DFT results

crystal & space group & functional & remark & energy relative to the composition-weighted average of CdHg$_{3}$S$_{3}$Se and CdMg$_{3}$S$_{3}$Se in their Amm2 forms [meV atom⁻¹] \\
\hline
HgMg$_{2}$CdS$_{3}$Se & Amm2 & optB88-vdW & doubtful: it includes the strain energy of another functional's geometry & 2.679 \\